| Crystal | Symmetry | System | Method | Remark | Theoretical energy gap [eV] | lab value |
|---|---|---|---|---|---|---|
| MgZn2N2 | P-3m1 | (10-11) surface, 5.1 Å film | r²SCAN | - | 0.5 | - |
| MgZn4S4Se | Imm2 | (100) surface, 3.9 Å film | HSE06 | - | 3.7 | - |
| SrAgAlGa5 | P4mm | - | r²SCAN+SOC | - | 0.0 | - |
| NbCoGe(001) | Pnma | 3.5 Å film | PBEsol | - | 0.0 | - |
| Ti2Ni2AlBi | I-42d | - | HSE06 | - | 0.7 | - |
| CuNiO2(100) | C2/m | 9.7 Å film | r²SCAN+rVV10 | doubtful | 0.6 | CuNiO2 (phase not stated): band gap 2.4 eV (sol-gel film, grain size 115 nm) |
| Zr6MnSnPb | P-6 | - | r²SCAN+rVV10 | - | 0.0 | - |
| SrCuMnSe3 | Cmcm | (110) surface, 7.5 Å film | r²SCAN | - | 0.0 | - |